First-principles data

the Langmuir–Hinshelwood step cyclo[C(C(C)(CH2))CCC(CH3)(O)CHCH](a) + O(a) → cyclo[C(C(C)(CH))CCC(CH3)(O)CHCH](a) + OH(a) over Ru(10-11) was studied in harmonic transition-state theory on r2SCAN+rVV10//rev-vdW-DF2 (remark: the same calculation in rev-vdW-DF2 missed its lab check on barriers), where its log10 of the forward rate constant in s⁻¹ (200 °C, per site at unit coverages) equals -5.3, its log10 of the forward rate constant in s⁻¹ (300 °C, per site at unit coverages) equals -2.1, its log10 of the forward rate constant in s⁻¹ (400 °C, per site at unit coverages) equals 0.2 and its log10 of the backward rate constant in s⁻¹ (300 °C, per site at unit coverages) equals 2.6.
CH2OH(ads) → CH2(ads) + OH(ads) on Mo(110) was studied in harmonic transition-state theory on RPBE//rev-vdW-DF2, where its log10 of the forward rate constant in s⁻¹ (200 °C) equals 10.0, its log10 of the forward rate constant in s⁻¹ (300 °C) equals 10.5, its log10 of the forward rate constant in s⁻¹ (400 °C) equals 10.9 and its log10 of the backward rate constant in s⁻¹ (300 °C, per site at unit coverages) equals -4.1.